[optB88-vdW] tetragonal Sr4PbTe5 (I4/mmm, #139): mean electron effective mass = 0.18 m_e